DFT results

- strontium germanate(010) surface [P-1], terminated by 3 O over 2 Sr, from the bulk band edges: r²SCAN ionization energy 6.13 eV
- K₄Fe₂O₅ (potassium iron oxide) [P2₁/c], (100) face, terminated by K over O, from the bulk band edges: HSE06 ionization energy 4.20 eV
- tetragonal cesium bifluoride(112) surface, terminated by F over Cs₂H₂F₂, from the bulk band edges: r²SCAN ionization energy 7.41 eV
- defect-spinel aluminum sulfide(110) surface, terminated by a half layer of Al₃S₆ over Al, from the bulk band edges: r²SCAN ionization energy 6.50 eV
- K2NiZr2F12·6H2O [P21/c], (001) surface, ending in H over 2 F, from the bulk band edges: r2SCAN+U ionization energy 7.71 eV
- Sr2MnGe2O7 [P-421m], (101) surface, ending in O (out of GeO2) over Sr, O, GeO (out of GeO2) and O, from the bulk band edges: r2SCAN+U ionization energy 4.88 eV
- La4PdO7 [C2/m], (20-1) surface, ending in O over La, from the bulk band edges: HSE06 ionization energy 5.32 eV
- CdZnTe₂ (cadmium zinc telluride) [I-42d], (110) face, terminated by Te over CdZn, from the bulk band edges: r2SCAN+rVV10 ionization energy 5.44 eV